Calculated properties

C on O's site next to interstitial H in HfZrO4 (Pc) (polar orthorhombic phase, Hf and Zr in alternate (001) planes, charge -3, at a 4-fold site of O, C1 symmetry) was studied in HSE06 at r²SCAN's lattice (remark: the structure may be metastable in r2SCAN), where its d(H–Zr) at the defect equals 1.970 Å and its average C–Zr bond length over 2 bonds to the defect C equals 2.104 Å.
The Al–H complex ($\mathrm{Al_{Zr}}$–$\mathrm{H_{i}}$) in monoclinic zirconium oxide (P2$_1$/c, no. 14) (charge state -2, C1 symmetry) was studied in HSE06 at r²SCAN's lattice, where its d$_{min}$(H–Zr) at the defect (72-atom host supercell, 1 k-point) equals 1.951 Å and its mean Al–O distance over 4 neighbors of the defect Al atom in a 72-site cell with one k-point equals 1.878 Å.